Simulation summary

Q: What does GGA-PBEsol give for Pt2SeS [Fmmm] (remark: doubtful: the cell and its end members may not have kept one structure)?
A: The energy of mixing ΔE_mix (reference states: PtS and PtSe, both in space group P42/mmc) is 24.10 meV/atom.

Task: estimate the r²SCAN+rVV10 result for Pt4SeS3 [I-42m, No. 121] (remark: doubtful: it includes the strain energy of another functional's geometry).
Answer: energy of mixing ΔE_mix (reference states: PtS and PtSe, both in space group P42/mmc) 16.07 meV/atom